Calculated properties

Within r2SCAN+rVV10, the (010) surface of MgZnS2 (Pna21) is found to have an E_surf of 0.67 J/m2.
The (10-12) surface of YRu2 (P63/mmc) was studied in r2SCAN+rVV10, where its E_surf equals 2.24 J/m2.
A (10-11) slab of ZnHfN2 (P3m1, #156) was studied in r2SCAN meta-GGA, where its E_surf equals 1.49 J/m2.
The (111) surface of CaPt4Ga2 (I4/mmm) was studied in r2SCAN meta-GGA, where its E_surf equals 1.02 J/m2.
Within r2SCAN+rVV10, a (012) slab of Ag3InI6 (P2_1, #4) (remark: perhaps lowered by a distortion) is found to have an E_surf of 0.21 J/m2.
Within r2SCAN meta-GGA, a (30-31) slab of AcAu4Zn6 (P-6m2, #187) is found to have an E_surf of 1.02 J/m2.
Within r2SCAN meta-GGA, a (103) slab of ScRh2Sn2 (P4/nmm, #129) (remark: perhaps lowered by a distortion) is found to have an E_surf of 0.75 J/m2.
Within r2SCAN meta-GGA, a (201) slab of Sc4Te3S2 (C2/m, #12) is found to have an E_surf of 0.39 J/m2.
Within r2SCAN meta-GGA, a (310) slab of SrCaAl4O8 (Imm2, #44) is found to have an E_surf of 1.52 J/m2.
Within r2SCAN+rVV10, a (102) slab of TiSeI (P2_1/m, #11) is found to have an E_surf of 0.26 J/m2.
Within r2SCAN meta-GGA, a (101) slab of Nb2Si (I4/mcm, #140) is found to have an E_surf of 2.50 J/m2.
The (123) surface of K2Zn3SiP4 (Ibam) was studied in r2SCAN meta-GGA, where its E_surf equals 0.42 J/m2.
A (100) slab of Lu2Pd2Sn (P4/mbm, #127) was studied in r2SCAN meta-GGA, where its E_surf equals 1.36 J/m2.
A (10-10) slab of Ti4VGe3 (P-31m, #162) was studied in r2SCAN meta-GGA, where its E_surf equals 2.00 J/m2.
Within r2SCAN meta-GGA, a (10-1) slab of Sr5LaO6 (C2/m, #12) is found to have an E_surf of 0.47 J/m2.
The (131) surface of Hf4PdCu (Cmmm) was studied in r2SCAN meta-GGA, where its E_surf equals 1.84 J/m2.
The (20-21) surface of LaPdSn (P-62m) was studied in r2SCAN meta-GGA, where its E_surf equals 1.03 J/m2.
The (10-1) surface of TmPt3Si2 (C2/m) was studied in r2SCAN meta-GGA, where its E_surf equals 1.52 J/m2.
Within r2SCAN meta-GGA, the (100) surface of Fe3Co4Si (I4/mmm) is found to have an E_surf of 2.48 J/m2.
The (102) surface of CuInSiTe4 (I-4) was studied in r2SCAN+rVV10, where its E_surf equals 0.53 J/m2.
Within r2SCAN meta-GGA, a (1-11) slab of Be8Cd8Sn16SbP31 (P1, #1) (remark: may be polar) is found to have an E_surf of 0.85 J/m2.
Within r2SCAN+rVV10, a (11-1) slab of Pb7CdTi12O32 (Cm, #8) is found to have an E_surf of 0.87 J/m2.
Within r2SCAN meta-GGA, a (211) slab of yttrium hexaboride (Pm-3m, #221) is found to have an E_surf of 1.85 J/m2.
Within r2SCAN meta-GGA, a (310) slab of Ag3Sn3Ge2P6 (I-43m, #217) (remark: perhaps lowered by a distortion) is found to have an E_surf of 0.78 J/m2.
A (113) slab of HfCrCo (Amm2, #38) was studied in r2SCAN meta-GGA, where its E_surf equals 2.39 J/m2.
Within r2SCAN meta-GGA, a (102) slab of Lu2WO6 (P2/c, #13) is found to have an E_surf of 1.22 J/m2.
A (211) slab of NiCu3 (Pm-3m, #221) (without spin polarization) was studied in r2SCAN meta-GGA, where its E_surf equals 2.02 J/m2.
A (213) slab of AgCu2PSe4 (I-42m, #121) was studied in r2SCAN meta-GGA (remark: may be polar), where its E_surf equals 0.37 J/m2.
A (01-12) slab of LiTaTeO6 (R3, #146) was studied in r2SCAN+rVV10 (remark: may be polar), where its E_surf equals 1.59 J/m2.
Within r2SCAN meta-GGA, a (110) slab of Zn2AlO2N (Cmc2_1, #36) is found to have an E_surf of 1.57 J/m2.
Within DFT (PBEsol), a (10-10) slab of α-titanium aluminum carbide 312 is found to have an E_surf of 2.29 J/m2.
A (101) slab of ZrMnAs (Pnma, #62) was studied in r2SCAN+rVV10, where its E_surf equals 1.99 J/m2.